DFT results

orthorhombic BaSrGeO4 in P2_12_12_1, holes in the valence band | HSE06 + spin-orbit coupling (remark: The holes are so heavy that they may hop rather than move in bands, which the calculation assumes) | thermopower S with 1e+18 carriers/cm³ at 300 K 746 uV/K | thermopower S with 1e+19 carriers/cm³ at 300 K 547 uV/K | thermopower S with 1e+20 carriers/cm³ at 300 K 350 uV/K | thermopower S with 1e+21 carriers/cm³ at 300 K 158 uV/K
orthorhombic NiMoO4 in Cmcm | r²SCAN+U | specific isochoric heat capacity c_v at T = 298 K 0.507 J/(g K)
monoclinic Na2Ba2B10O17(OH)2 in C2, T = 600 K | r2SCAN | κ_L along a 2.0 W/m-K | κ_L along b 1.8 W/m-K | phonon thermal conductivity parallel to c 1.2 W/m-K
CuBr-IV | HSE06 | high-frequency dielectric constant ε_∞ 4.28 | index of refraction 2.07 | n_max − n_min 0.101 | sub-gap reflectivity R 0.121 | optical polarizability 5.32 Å³ per formula unit [expt.: CuBr (F-43m): electronic permittivity = 4.4; CuBr (zincblende, F-43m): refractive index = 2.16 (single crystal, at 535 nm, 298 K)]